DFT results

formula  symmetry  system  method  remark  result
BaFe2O3(OH)2·9H2O  P-1  -  r2SCAN+rVV10  -  volume 8.8 Å³/atom
Tc4Ta5Sr4K5O27  P4/mmm, tetragonal  -  DFT-r2SCAN  -  net moment 0.00 μB/atom
Mn2F5  Cmcm, orthorhombic  -  r2SCAN+U  -  energy of formation -2.85 eV/atom
Co2B2O3Se3  P-1, triclinic  -  r2SCAN+rVV10  -  density 4.91 g/cm³; energy above competing phases 69 meV/atom; cohesive energy 5.32 eV/atom; states at Fermi level 0.17 per eV per atom
InCo6N3  Cm, monoclinic  -  DFT-r2SCAN  -  volume 11.1 Å³/atom
Ti2CaO5  P4_2/mnm, tetragonal  no spin  DFT-r2SCAN  -  energy of formation -3.31 eV/atom
ZnNi2Fe (110)  Fm-3m, cubic  -  DFT-r2SCAN  -  work function 4.86 eV
MnGa2Al  C2/m  no spin  DFT-r2SCAN  -  energy of formation 0.04 eV/atom
MnMgGe  P4/nmm, tetragonal  -  DFT-r2SCAN  -  density 4.80 g/cm³; energy above competing phases -37 meV/atom; cohesive energy 3.24 eV/atom; states at Fermi level 0.29 per eV per atom
Y3BaK3Te7  P3m1, trigonal  -  DFT-r2SCAN  -  volume 37.2 Å³/atom
VCr3Al2  P-3m1  -  DFT-r2SCAN  -  density 5.17 g/cm³; energy above competing phases 6 meV/atom; cohesive energy 3.90 eV/atom; states at Fermi level 0.29 per eV per atom
AlNiK2O4  I-4, tetragonal  -  r2SCAN+U  -  energy of formation -2.00 eV/atom
NbLaBaO5  P2_12_12_1, orthorhombic  -  DFT-r2SCAN  -  net moment 0.00 μB/atom
Fe2MgY  Pmma, orthorhombic  compare: mixture  BEEF-vdW  -  formation energy in BEEF-vdW -0.057 eV per atom; spread of the formation energy over BEEF-vdW's ensemble 0.064 eV per atom; spread of the energy above the mixture of its competing phases 67 meV per atom; share of the ensemble in which it lies below the mixture of its competing phases 50 %
ReFe3O8  P1, triclinic  -  DFT-HSE06  -  largest atomic moment 3.87 μB; magnetisation 0.29 T; lead of parallel spins over the best other order -167 meV per magnetic atom
Co4Al3Ge  Im-3m  -  DFT-r2SCAN  -  density 7.04 g/cm³; energy above competing phases 20 meV/atom; cohesive energy 4.60 eV/atom; states at Fermi level 0.24 per eV per atom
Pd4NiSr  P-6m2, hexagonal  -  DFT-r2SCAN  -  volume 18.0 Å³/atom
La2Ge2VN5  Cc, monoclinic  no spin  DFT-r2SCAN  -  density 5.78 g/cm³; cohesive energy 5.37 eV/atom
IrMnTi2  P4/mmm, tetragonal  -  DFT-r2SCAN  -  shear modulus 116 GPa; Young's modulus 298 GPa
ZrSeS2  P21/m  -  r2SCAN+rVV10  -  bulk modulus 39 GPa
Zn2SeS  Pna2_1, orthorhombic  -  G₀W₀@r2SCAN  -  electrons' onset of fast impact ionisation by G0W0 8.1 eV; holes' onset of fast impact ionisation by G0W0 12.5 eV; lifetime of electrons 15 eV above the conduction bottom by G0W0 0.68 fs; calculated band gap by G0W0, as the ionisation rates use it 3.16 eV
AlCaF5  Cmcm, orthorhombic  -  the RPA on formation and cohesion (on r2SCAN's orbitals)  -  formation energy by the RPA -3.95 eV per atom; cohesive energy by the RPA 5.15 eV per atom
Sc4C3  I-43d, cubic  -  AFQMC on cohesion (against r2SCAN)  -  correction by AFQMC to the cohesive energy -0.16 eV per atom
V5B4  I4/mmm, tetragonal  -  DFT-r2SCAN  -  volume 9.7 Å³/atom
VFeNiO5  C2/c, monoclinic  -  r2SCAN+U  -  density 4.25 g/cm³; energy above competing phases 43 meV/atom
PtNi2CuO5  Cmcm, orthorhombic  -  r2SCAN+U  the magnetic order is undecided  largest atomic moment 1.64 μB; magnetisation 0.00 T; size of the spin polarisation at Fermi level 0.00 %; lead of parallel spins over the best other order -36 meV per magnetic atom
FePd2  I4/mmm  -  PBEsol+DMFT at 600 K with a fixed double counting  -  magnetic ions' share of the states at the poorer edge of the gap by DMFT, taken as 0 if there is no gap or a wide band sets it 0.00 %; mean lasting moment of the Fe atoms by DMFT 2.93 μB
Ni4Cr3V9  P-42m, tetragonal  -  DFT-r2SCAN  -  volume 12.4 Å³/atom
Mg2Cu2O3  Pm, monoclinic  -  DFT-r2SCAN  -  density 5.28 g/cm³; energy above competing phases 38 meV/atom; cohesive energy 4.70 eV/atom; states at Fermi level 0.09 per eV per atom
Li2Sc4HfV2N8  P3m1  -  DFT-r2SCAN  -  volume 10.3 Å³/atom
Cu4BiO3  P2/c, monoclinic  no spin  r2SCAN+rVV10  -  energy of formation -0.64 eV/atom
AlYAs2  Pmn2_1, orthorhombic  -  r2SCAN+rVV10  -  volume 24.1 Å³/atom